Computed values

Ag3VTe4 (space group P-43m) / HISS / elastic stiffness coefficient c<sub>44</sub> 6.29 GPa / ν<sub>H</sub> 0.306 / longitudinal wave velocity of the polycrystalline aggregate 2.301 km s⁻¹ / v<sub>t</sub> (polycrystal) 1.217 km s⁻¹ / elastic Debye temperature θ<sub>D</sub> 124.4 K
lutetium gold oxide LuAuO<sub>2</sub> (space group P6<sub>3</sub>/mmc) / PBE0+SOC / mean atomic volume 15.8 Å^3/atom
BaPbSO<sub>6</sub> (space group P312) / HISS+SOC / calculated minimum vertical band gap 4.248 eV / G<sub>H</sub> 43.24 GPa / modulus of elasticity (Hill average) 114.8 GPa / elastic stiffness coefficient c<sub>11</sub> 233.0 GPa / elastic stiffness coefficient c<sub>12</sub> 135.7 GPa / elastic stiffness coefficient c<sub>13</sub> 53.36 GPa
Sn<sub>3</sub>S<sub>5</sub>Te (space group P31m) / HSE06+D3(BJ) / mean atomic volume 23.3 Å^3/atom